[PBEsol] CaMgYZn (No. 216): near-Fermi-level density of states (DOS, window half-width ≈ 0.4 eV) = 0.747 states/eV per atom
[rev-vdW-DF2] TaNb (Fd-3m), Ti substituting for Nb, 1 in 16: near-Fermi-level density of states (DOS, window half-width ≈ 0.4 eV) = 1.427 states/eV per atom
[rVV10] SnPb2Se4 (Cm): near-Fermi-level density of states (DOS, window half-width ≈ 0.4 eV) = 0.315 states/eV per atom
[EV93] Sr2LaAl2Ge4 (No. 12): near-Fermi-level density of states (DOS, window half-width ≈ 0.4 eV) = 0.401 states/eV per atom
[r²SCAN] Hf2WGa2 (No. 127), point defect Hf_Ga^0, 30-atom cell: near-Fermi-level density of states (DOS, window half-width ≈ 0.4 eV) = 0.539 states/eV per atom
[PBEsol] La2Pd5Ge2 (No. 123), point defect V_La^0 (12-fold site), 36-atom cell: near-Fermi-level density of states (DOS, window half-width ≈ 0.4 eV) = 0.544 states/eV per atom
[r²SCAN] WRhPtNi (I-4m2): near-Fermi-level density of states (DOS, window half-width ≈ 0.4 eV) = 0.688 states/eV per atom
[r²SCAN] Fe2ZnAl (No. 123), point defect Zn_Al^0, 32-atom cell: near-Fermi-level density of states (DOS, window half-width ≈ 0.4 eV) = 0.528 states/eV per atom, DOS spin polarization near EF = -38.55 %, total magnetic moment per cell = 38.55 Bohr magnetons, highest spin moment of any atom = 2.642 Bohr magnetons
[HSE06] GdNiO3 (R-3c): near-Fermi-level density of states (DOS, window half-width ≈ 0.4 eV) = 0.090 states/eV per atom, DOS spin polarization near EF = 100 %, highest spin moment of any atom = 6.940 Bohr magnetons
[HSE06] AgFeRh4Al2 (No. 123): near-Fermi-level density of states (DOS, window half-width ≈ 0.4 eV) = 0.253 states/eV per atom, DOS spin polarization near EF = -27.73 %, highest spin moment of any atom = 3.693 Bohr magnetons
[LDA] Sc2SbBi (No. 194): near-Fermi-level density of states (DOS, window half-width ≈ 0.4 eV) = 0.291 states/eV per atom
[LDA] Hf5IrNi2 (No. 69), point defect Ni_Hf^0 (15-fold site), 32-atom cell: near-Fermi-level density of states (DOS, window half-width ≈ 0.4 eV) = 0.967 states/eV per atom
[LAK] Pd3AuSn2Sb6 (No. 148): near-Fermi-level density of states (DOS, window half-width ≈ 0.4 eV) = 0.409 states/eV per atom
[HSE06] Y2CdGe2 (No. 127), point defect Ga_Ge, 1 in 12: near-Fermi-level density of states (DOS, window half-width ≈ 0.4 eV) = 0.265 states/eV per atom
[r²SCAN] Pd2Si (P31m), Mg substituting for Pd (4-fold site), 1 in 18: near-Fermi-level density of states (DOS, window half-width ≈ 0.4 eV) = 0.165 states/eV per atom
[PBEsol] TiCu2Ge (No. 123), point defect Si_Ge, 12.5% Si: near-Fermi-level density of states (DOS, window half-width ≈ 0.4 eV) = 0.583 states/eV per atom
[r²SCAN] La2Pd4As3Te (P-4m2): near-Fermi-level density of states (DOS, window half-width ≈ 0.4 eV) = 0.454 states/eV per atom
[LDA] Ti4BiN2S (No. 187), point defect V_Ti^0 (site 2 of 2), 32-atom cell: near-Fermi-level density of states (DOS, window half-width ≈ 0.4 eV) = 0.539 states/eV per atom
[HISS] Ti6Pt7Al16 (No. 225), point defect Au_Pt (site 1 of 2), 1 in 7: near-Fermi-level density of states (DOS, window half-width ≈ 0.4 eV) = 0.201 states/eV per atom
[PBEsol] Mg2Pd5Au5 (No. 12), point defect V_Au^0 (next to 3 Au, 2 Mg and 7 Pd), 36-atom cell: near-Fermi-level density of states (DOS, window half-width ≈ 0.4 eV) = 0.436 states/eV per atom
[r²SCAN] Mg2La (P63/mmc), neutral Mg vacancy (site 1 of 2), 36-atom cell: near-Fermi-level density of states (DOS, window half-width ≈ 0.4 eV) = 0.966 states/eV per atom
[LDA] MgCo2B2 (I4/mmm), Li substituting for Mg, 1 in 5: near-Fermi-level density of states (DOS, window half-width ≈ 0.4 eV) = 0.435 states/eV per atom
[LDA] W2Sn2S7Se (No. 8): near-Fermi-level density of states (DOS, window half-width ≈ 0.4 eV) = 0.414 states/eV per atom
[PBEsol] CaLaAgSi3 (No. 69), point defect V_La^0, 24-atom cell: near-Fermi-level density of states (DOS, window half-width ≈ 0.4 eV) = 0.322 states/eV per atom